Relaxed structures from a DFT study of interstitial V at the Frank partial of interstitial type in Si (Fd-3m)

They can include metastable forms and reference structures, such as a clean host or a free molecule. Learned potentials proposed many of the starting structures, and made any amorphous part.

The defect in the dipole's cell (Si624V, net moment 3 μB), relaxed in r2SCAN:
625
Lattice="20.0514 -20.3168 -0.0005 20.2121 20.3168 -0.0013 0 0 15.3992" pbc="T T T"
Si 25.355 -12.395 0.021
Si 18.643 -9.757 0.018
Si 14.11 -9.156 0.002
Si 20.892 -9.012 0.039
Si 14.131 -6.765 0.041
Si 25.568 6.78 0.034
Si 18.803 9.02 0.038
Si 21.053 9.766 0.014
Si 14.339 12.4 0.021
Si 25.371 -10.052 0.059
Si 27.656 -9.525 0.104
Si 27.654 -7.144 0.122
Si 20.918 -6.662 0.079
Si 29.918 -6.564 0.133
Si 23.197 -5.976 0.101
Si 16.365 -5.895 0.067
Si 23.24 -3.601 0.142
Si 16.38 -3.516 0.118
Si 11.801 -2.807 0.119
Si 18.657 -2.739 0.129
Si 21.039 2.746 0.126
Si 27.896 2.827 0.111
Si 23.317 3.522 0.114
Si 16.453 3.606 0.14
Si 23.335 5.904 0.062
Si 16.497 5.982 0.1
Si 9.777 6.561 0.132
Si 18.776 6.669 0.078
Si 12.041 7.143 0.119
Si 12.04 9.524 0.103
Si 14.324 10.056 0.059
Si 29.939 -4.168 0.182
Si 25.526 -2.894 0.171
Si 18.709 -0.367 0.192
Si 20.984 0.374 0.192
Si 14.166 2.897 0.168
Si 9.757 4.165 0.177
Si 25.518 -0.474 0.286
Si 14.173 0.477 0.282
Si 11.914 -0.292 0.426
Si 27.769 0.314 0.44
Si 8.299 -1.338 1.471
Si 31.396 1.362 1.487
Si 6.011 -1.136 1.597
Si 33.681 1.151 1.609
Si 35.848 -1.945 1.743
Si 33.741 -1.111 1.667
Si 5.951 1.125 1.655
Si 3.841 1.954 1.739
Si 37.809 1.982 1.736
Si 22.085 18.347 1.732
Si 19.743 -19.147 1.752
Si 17.556 -15.993 1.832
Si 6.392 -4.769 1.838
Si 8.509 -3.633 1.838
Si 31.186 3.66 1.83
Si 33.302 4.792 1.834
Si 22.135 16.005 1.834
Si 19.937 19.157 1.751
Si 24.115 -16.063 1.869
Si 19.752 -15.203 1.852
Si 26.44 -13.253 1.945
Si 13.072 -13.198 1.864
Si 19.749 -12.872 1.896
Si 15.256 -12.225 1.886
Si 21.985 -12.146 1.919
Si 15.266 -9.867 1.923
Si 10.807 -9.565 1.888
Si 17.496 -9.016 1.946
Si 10.861 -7.189 1.885
Si 33.333 -4.732 1.898
Si 35.628 -4.246 1.869
Si 6.36 4.738 1.898
Si 28.835 7.217 1.881
Si 22.203 9.028 1.942
Si 28.892 9.594 1.885
Si 24.43 9.886 1.917
Si 17.71 12.154 1.919
Si 24.44 12.244 1.882
Si 19.945 12.88 1.896
Si 26.623 13.222 1.862
Si 13.254 13.258 1.946
Si 19.94 15.212 1.853
Si 28.74 -10.443 2.033
Si 22.006 -9.81 1.961
Si 24.283 -9.186 1.986
Si 31.003 -7.498 2.041
Si 24.305 -6.822 2.022
Si 17.514 -6.654 1.988
Si 26.586 -6.206 2.049
Si 12.977 -6.022 1.97
Si 19.777 -5.883 2.007
Si 12.969 -3.588 2.034
Si 19.809 -3.52 2.049
Si 24.469 2.742 2.046
Si 19.885 3.529 2.047
Si 26.723 3.61 2.023
Si 19.92 5.893 2.005
Si 26.721 6.045 1.964
Si 13.109 6.209 2.048
Si 22.183 6.665 1.983
Si 15.389 6.828 2.022
Si 8.693 7.495 2.042
Si 15.413 9.191 1.986
Si 17.689 9.818 1.96
Si 10.956 10.441 2.031
Si 26.622 -3.799 2.085
Si 28.899 -3.152 2.135
Si 22.096 -2.791 2.068
Si 15.227 -2.731 2.05
Si 22.121 -0.416 2.124
Si 17.571 0.424 2.124
Si 17.597 2.8 2.067
Si 10.792 3.157 2.136
Si 13.071 3.802 2.083
Si 15.305 -0.337 2.178
Si 24.385 0.347 2.18
Si 28.818 -0.711 2.424
Si 10.876 0.72 2.425
Si 8.825 -0.068 3.333
Si 30.862 0.083 3.343
Si 5.035 -1.928 3.544
Si 32.533 -1.584 3.583
Si 2.879 -1.161 3.647
Si 7.152 1.596 3.574
Si 34.65 1.945 3.557
Si 20.755 -18.344 3.682
Si 36.841 -1.142 3.67
Si 2.841 1.153 3.664
Si 36.804 1.172 3.652
Si 34.509 4.237 3.749
Si 18.927 18.353 3.683
Si 20.827 -16.001 3.773
Si 23.045 -15.264 3.796
Si 16.465 -15.223 3.764
Si 23.075 -12.95 3.841
Si 16.424 -12.901 3.806
Si 18.638 -12.098 3.825
Si 11.953 -10.222 3.814
Si 9.712 -6.536 3.8
Si 5.188 -4.218 3.754
Si 9.732 -4.147 3.787
Si 32.25 -3.872 3.82
Si 7.444 3.88 3.819
Si 29.963 4.179 3.775
Si 29.986 6.567 3.795
Si 32.116 7.732 3.791
Si 25.587 9.182 3.846
Si 27.746 10.252 3.811
Si 21.058 12.107 3.825
Si 27.793 12.615 3.792
Si 23.272 12.916 3.805
Si 16.618 12.958 3.842
Si 23.232 15.239 3.764
Si 16.646 15.272 3.798
Si 18.863 16.01 3.774
Si 25.355 -12.395 3.87
Si 25.371 -10.052 3.908
Si 18.644 -9.757 3.867
Si 14.111 -9.155 3.852
Si 20.893 -9.011 3.888
Si 14.132 -6.764 3.891
Si 20.918 -6.661 3.928
Si 23.197 -5.975 3.95
Si 16.366 -5.894 3.916
Si 23.332 5.91 3.913
Si 16.498 5.981 3.949
Si 18.777 6.669 3.927
Si 25.562 6.792 3.881
Si 18.804 9.02 3.888
Si 21.054 9.765 3.866
Si 14.324 10.056 3.909
Si 14.339 12.4 3.871
Si 27.655 -9.523 3.953
Si 27.653 -7.141 3.97
Si 29.918 -6.564 3.979
Si 29.939 -4.168 4.018
Si 23.24 -3.599 3.989
Si 16.381 -3.515 3.968
Si 25.526 -2.891 4.018
Si 11.8 -2.807 3.969
Si 18.658 -2.737 3.978
Si 18.71 -0.366 4.043
Si 20.985 0.377 4.042
Si 21.038 2.749 3.976
Si 27.899 2.835 3.953
Si 14.167 2.897 4.018
Si 23.314 3.53 3.96
Si 16.454 3.606 3.99
Si 9.757 4.164 4.026
Si 9.777 6.56 3.982
Si 12.041 7.143 3.97
Si 12.04 9.524 3.953
Si 25.515 -0.472 4.133
Si 14.173 0.477 4.128
Si 11.914 -0.292 4.274
Si 27.766 0.319 4.252
Si 8.3 -1.338 5.321
Si 31.378 1.362 5.332
Si 6.012 -1.137 5.446
Si 33.725 -1.11 5.517
Si 5.952 1.125 5.505
Si 33.666 1.152 5.458
Si 19.742 -19.147 5.603
Si 35.836 -1.943 5.595
Si 3.842 1.954 5.589
Si 37.807 1.981 5.588
Si 22.087 18.347 5.583
Si 19.939 19.157 5.603
Si 24.115 -16.063 5.718
Si 17.557 -15.993 5.684
Si 19.752 -15.203 5.703
Si 13.074 -13.196 5.713
Si 19.749 -12.872 5.746
Si 15.258 -12.224 5.735
Si 10.808 -9.562 5.738
Si 10.862 -7.187 5.735
Si 6.392 -4.769 5.689
Si 33.331 -4.732 5.748
Si 35.626 -4.245 5.72
Si 8.509 -3.633 5.689
Si 31.194 3.664 5.672
Si 6.36 4.738 5.747
Si 33.309 4.795 5.681
Si 28.837 7.225 5.728
Si 28.893 9.598 5.735
Si 24.44 12.243 5.735
Si 19.945 12.881 5.746
Si 26.624 13.222 5.714
Si 19.94 15.213 5.704
Si 22.135 16.005 5.684
Si 26.44 -13.253 5.794
Si 21.984 -12.146 5.769
Si 15.267 -9.866 5.774
Si 22.006 -9.811 5.81
Si 24.282 -9.186 5.835
Si 17.497 -9.015 5.795
Si 17.515 -6.653 5.837
Si 12.977 -6.021 5.819
Si 26.722 6.06 5.805
Si 22.183 6.661 5.837
Si 22.204 9.026 5.796
Si 15.413 9.191 5.836
Si 17.689 9.818 5.81
Si 24.432 9.885 5.771
Si 17.71 12.154 5.769
Si 13.253 13.259 5.796
Si 28.74 -10.443 5.881
Si 31.001 -7.495 5.89
Si 24.304 -6.823 5.871
Si 26.584 -6.207 5.899
Si 19.778 -5.882 5.857
Si 26.618 -3.799 5.933
Si 12.969 -3.588 5.884
Si 19.81 -3.519 5.898
Si 22.098 -2.79 5.916
Si 15.226 -2.731 5.899
Si 24.479 2.748 5.885
Si 17.598 2.8 5.918
Si 19.888 3.53 5.898
Si 26.723 3.633 5.854
Si 13.071 3.802 5.933
Si 19.919 5.893 5.856
Si 13.109 6.209 5.897
Si 15.389 6.828 5.871
Si 8.693 7.495 5.891
Si 10.955 10.442 5.881
Si 28.9 -3.176 5.978
Si 22.126 -0.414 5.974
Si 15.3 -0.337 6.026
Si 17.563 0.424 5.97
Si 24.393 0.358 6.032
Si 10.792 3.157 5.986
Si 28.829 -0.73 6.212
Si 10.877 0.72 6.274
Si 8.826 -0.068 7.183
Si 30.848 0.092 7.199
Si 5.037 -1.929 7.394
Si 32.52 -1.584 7.436
Si 7.153 1.596 7.424
Si 34.64 1.944 7.406
Si 20.757 -18.344 7.531
Si 2.882 -1.161 7.497
Si 36.835 -1.142 7.519
Si 2.843 1.153 7.513
Si 36.796 1.172 7.501
Si 18.923 18.354 7.532
Si 20.828 -16.001 7.624
Si 23.045 -15.264 7.646
Si 16.462 -15.224 7.614
Si 5.188 -4.218 7.605
Si 9.734 -4.147 7.637
Si 29.985 4.208 7.614
Si 34.505 4.237 7.6
Si 29.994 6.585 7.643
Si 32.121 7.741 7.641
Si 27.797 12.615 7.643
Si 23.232 15.239 7.615
Si 16.645 15.273 7.647
Si 18.862 16.011 7.624
Si 23.075 -12.951 7.69
Si 16.423 -12.901 7.657
Si 25.355 -12.396 7.72
Si 18.638 -12.098 7.675
Si 11.955 -10.216 7.665
Si 18.643 -9.757 7.717
Si 14.112 -9.152 7.701
Si 20.893 -9.012 7.738
Si 14.132 -6.762 7.741
Si 9.714 -6.534 7.651
Si 32.246 -3.873 7.671
Si 7.444 3.881 7.669
Si 25.563 6.785 7.73
Si 18.803 9.02 7.738
Si 25.592 9.18 7.7
Si 21.053 9.767 7.717
Si 27.748 10.252 7.662
Si 21.058 12.108 7.675
Si 14.338 12.4 7.721
Si 23.272 12.916 7.656
Si 16.618 12.959 7.691
Si 25.37 -10.053 7.758
Si 27.655 -9.526 7.802
Si 27.652 -7.146 7.818
Si 20.918 -6.66 7.778
Si 29.916 -6.564 7.831
Si 23.198 -5.976 7.8
Si 16.365 -5.895 7.766
Si 23.24 -3.598 7.837
Si 16.378 -3.516 7.817
Si 11.801 -2.805 7.819
Si 18.654 -2.74 7.826
Si 21.042 2.747 7.829
Si 27.929 2.876 7.762
Si 23.329 3.516 7.804
Si 16.453 3.606 7.839
Si 23.335 5.901 7.768
Si 16.497 5.982 7.799
Si 9.777 6.561 7.831
Si 18.777 6.669 7.778
Si 12.041 7.143 7.819
Si 12.039 9.525 7.802
Si 14.323 10.057 7.759
Si 29.935 -4.167 7.875
Si 25.531 -2.897 7.876
Si 18.694 -0.369 7.887
Si 20.963 0.377 7.874
Si 14.166 2.897 7.867
Si 9.757 4.164 7.876
Si 25.507 -0.478 7.988
Si 27.852 0.361 8.013
Si 14.174 0.477 7.979
Si 11.914 -0.292 8.124
Si 8.301 -1.338 9.171
Si 31.369 1.362 9.192
Si 6.013 -1.136 9.296
Si 33.66 1.152 9.311
Si 35.83 -1.942 9.444
Si 33.716 -1.11 9.368
Si 5.953 1.125 9.354
Si 3.843 1.955 9.438
Si 37.807 1.982 9.434
Si 22.087 18.347 9.431
Si 19.94 19.158 9.45
Si 19.742 -19.147 9.45
Si 17.555 -15.993 9.535
Si 6.393 -4.769 9.539
Si 8.51 -3.633 9.539
Si 31.189 3.666 9.52
Si 33.305 4.795 9.533
Si 22.135 16.005 9.533
Si 24.116 -16.062 9.568
Si 19.751 -15.204 9.553
Si 26.44 -13.253 9.644
Si 13.073 -13.195 9.564
Si 19.748 -12.872 9.596
Si 15.257 -12.224 9.585
Si 21.983 -12.147 9.618
Si 15.266 -9.866 9.624
Si 10.809 -9.558 9.589
Si 17.495 -9.017 9.645
Si 10.864 -7.185 9.585
Si 33.33 -4.732 9.598
Si 35.625 -4.244 9.569
Si 6.36 4.738 9.597
Si 28.843 7.23 9.58
Si 22.204 9.026 9.644
Si 28.897 9.602 9.587
Si 24.432 9.884 9.621
Si 17.709 12.154 9.619
Si 24.442 12.242 9.584
Si 19.945 12.881 9.596
Si 26.625 13.221 9.564
Si 13.252 13.259 9.646
Si 19.94 15.213 9.553
Si 28.74 -10.443 9.731
Si 22.005 -9.812 9.66
Si 24.281 -9.189 9.685
Si 31.001 -7.496 9.741
Si 24.302 -6.826 9.722
Si 17.512 -6.656 9.687
Si 26.584 -6.218 9.747
Si 12.979 -6.018 9.67
Si 19.774 -5.889 9.707
Si 12.97 -3.586 9.734
Si 19.799 -3.527 9.749
Si 15.228 -2.73 9.749
Si 24.472 2.736 9.75
Si 19.886 3.529 9.747
Si 26.751 3.648 9.693
Si 19.919 5.892 9.705
Si 26.719 6.073 9.667
Si 13.108 6.209 9.747
Si 22.183 6.662 9.685
Si 15.389 6.828 9.721
Si 8.693 7.495 9.741
Si 15.412 9.191 9.685
Si 17.688 9.818 9.66
Si 10.955 10.442 9.731
Si 26.618 -3.815 9.785
Si 28.891 -3.165 9.833
Si 22.089 -2.814 9.769
Si 22.037 -0.44 9.824
Si 17.566 0.425 9.824
Si 17.597 2.8 9.766
Si 10.792 3.157 9.836
Si 13.07 3.802 9.783
Si 15.302 -0.336 9.877
Si 24.28 0.277 9.886
V 26.661 1.008 10.038
Si 28.822 -0.725 10.112
Si 10.877 0.72 10.125
Si 8.826 -0.068 11.034
Si 30.836 0.096 11.067
Si 5.036 -1.928 11.243
Si 32.511 -1.582 11.286
Si 2.881 -1.16 11.346
Si 36.801 1.173 11.348
Si 7.153 1.596 11.274
Si 34.646 1.946 11.253
Si 20.757 -18.344 11.379
Si 36.839 -1.141 11.363
Si 2.843 1.153 11.362
Si 18.926 18.354 11.378
Si 20.828 -16.001 11.473
Si 23.045 -15.264 11.496
Si 16.459 -15.225 11.465
Si 23.075 -12.951 11.54
Si 16.421 -12.903 11.507
Si 18.636 -12.1 11.525
Si 11.957 -10.216 11.513
Si 9.713 -6.535 11.5
Si 5.188 -4.218 11.454
Si 9.735 -4.147 11.487
Si 32.247 -3.873 11.52
Si 7.444 3.881 11.519
Si 29.966 4.196 11.457
Si 34.501 4.237 11.451
Si 29.995 6.578 11.494
Si 32.119 7.741 11.491
Si 25.591 9.176 11.549
Si 27.747 10.25 11.513
Si 21.058 12.108 11.524
Si 27.797 12.613 11.493
Si 23.272 12.916 11.505
Si 16.617 12.959 11.54
Si 23.232 15.239 11.464
Si 16.645 15.273 11.497
Si 18.862 16.011 11.473
Si 25.355 -12.395 11.57
Si 25.37 -10.052 11.608
Si 18.641 -9.76 11.567
Si 14.112 -9.151 11.551
Si 20.89 -9.017 11.589
Si 14.133 -6.761 11.591
Si 20.912 -6.668 11.629
Si 16.366 -5.894 11.616
Si 23.333 5.9 11.612
Si 16.497 5.982 11.649
Si 18.777 6.669 11.627
Si 25.561 6.781 11.595
Si 18.803 9.02 11.587
Si 21.053 9.766 11.565
Si 14.323 10.057 11.608
Si 14.338 12.4 11.571
Si 27.656 -9.526 11.653
Si 27.652 -7.145 11.671
Si 29.916 -6.562 11.681
Si 23.191 -5.988 11.651
Si 29.936 -4.165 11.724
Si 23.229 -3.616 11.694
Si 16.379 -3.516 11.668
Si 25.517 -2.931 11.718
Si 11.801 -2.805 11.669
Si 18.655 -2.74 11.68
Si 18.694 -0.369 11.746
Si 21.037 2.747 11.676
Si 27.932 2.839 11.671
Si 14.166 2.897 11.717
Si 23.32 3.516 11.673
Si 16.453 3.606 11.689
Si 9.757 4.164 11.726
Si 9.777 6.561 11.681
Si 12.041 7.143 11.669
Si 12.039 9.525 11.652
Si 20.964 0.378 11.76
Si 14.174 0.477 11.83
Si 25.502 -0.537 11.85
Si 11.915 -0.292 11.974
Si 27.828 0.241 12.075
Si 8.3 -1.338 13.021
Si 31.387 1.366 13.04
Si 6.012 -1.136 13.146
Si 33.729 -1.11 13.207
Si 5.952 1.125 13.204
Si 33.674 1.152 13.158
Si 19.744 -19.147 13.3
Si 35.839 -1.944 13.288
Si 3.841 1.954 13.288
Si 37.809 1.982 13.283
Si 22.086 18.348 13.28
Si 19.939 19.158 13.299
Si 24.116 -16.063 13.418
Si 17.555 -15.993 13.384
Si 19.751 -15.203 13.403
Si 13.071 -13.197 13.413
Si 19.748 -12.872 13.446
Si 15.255 -12.225 13.435
Si 10.807 -9.564 13.437
Si 10.862 -7.189 13.434
Si 6.393 -4.769 13.388
Si 33.331 -4.732 13.449
Si 35.626 -4.245 13.419
Si 8.509 -3.633 13.388
Si 31.172 3.664 13.375
Si 6.36 4.738 13.447
Si 33.294 4.793 13.382
Si 28.837 7.216 13.429
Si 28.894 9.591 13.435
Si 24.441 12.242 13.433
Si 19.945 12.881 13.445
Si 26.624 13.222 13.412
Si 19.94 15.213 13.402
Si 22.134 16.006 13.382
Si 26.44 -13.253 13.494
Si 21.984 -12.147 13.469
Si 15.265 -9.867 13.473
Si 22.005 -9.812 13.511
Si 24.282 -9.188 13.536
Si 17.495 -9.017 13.495
Si 17.513 -6.655 13.537
Si 12.977 -6.021 13.519
Si 26.728 6.036 13.513
Si 22.183 6.661 13.534
Si 22.204 9.025 13.492
Si 15.412 9.191 13.535
Si 17.688 9.818 13.509
Si 24.432 9.883 13.47
Si 17.709 12.154 13.468
Si 13.253 13.259 13.495
Si 28.74 -10.443 13.582
Si 31.001 -7.495 13.591
Si 24.303 -6.826 13.573
Si 26.585 -6.214 13.601
Si 19.775 -5.885 13.557
Si 26.619 -3.809 13.64
Si 12.969 -3.588 13.584
Si 19.807 -3.522 13.6
Si 22.094 -2.796 13.62
Si 15.227 -2.731 13.6
Si 24.475 2.732 13.597
Si 17.597 2.8 13.616
Si 19.885 3.529 13.598
Si 26.725 3.599 13.573
Si 13.071 3.802 13.632
Si 19.919 5.892 13.555
Si 13.109 6.209 13.597
Si 15.389 6.828 13.571
Si 8.693 7.495 13.591
Si 10.955 10.443 13.581
Si 28.899 -3.175 13.689
Si 22.123 -0.421 13.675
Si 15.3 -0.337 13.729
Si 24.391 0.339 13.73
Si 17.564 0.424 13.678
Si 10.792 3.157 13.686
Si 28.841 -0.749 14.044
Si 10.877 0.72 13.975
Si 8.826 -0.068 14.883
Si 30.883 0.086 14.906
Si 5.035 -1.928 15.093
Si 32.546 -1.586 15.136
Si 7.152 1.596 15.124
Si 34.652 1.946 15.103
Si 20.756 -18.344 15.23
Si 2.879 -1.161 15.196
Si 36.839 -1.142 15.213
Si 2.842 1.153 15.213
Si 36.806 1.173 15.198
Si 18.926 18.354 15.228
Si 20.828 -16.001 15.323
Si 23.045 -15.264 15.345
Si 16.459 -15.224 15.313
Si 9.713 -6.536 15.349
Si 5.187 -4.217 15.303
Si 9.733 -4.148 15.336
Si 29.958 4.175 15.329
Si 34.5 4.237 15.297
Si 29.984 6.564 15.346
Si 32.114 7.73 15.342
Si 27.795 12.613 15.341
Si 23.231 15.24 15.313
Si 16.646 15.272 15.346
Si 18.863 16.01 15.323
Si 23.075 -12.951 15.39
Si 16.423 -12.902 15.356
Si 18.637 -12.098 15.375
Si 11.951 -10.224 15.363
Si 32.249 -3.872 15.371
Si 7.444 3.881 15.369
Si 25.591 9.174 15.396
Si 27.747 10.249 15.36
Si 21.058 12.108 15.373
Si 23.271 12.918 15.353
Si 16.618 12.958 15.39
